Rb2NaMoF6 (Fm-3m, #225), (110) surface, 2 F termination above Rb2NaMoF2, from the bulk band edges
functional: HSE06
conduction band minimum below the vacuum level: 1.11 eV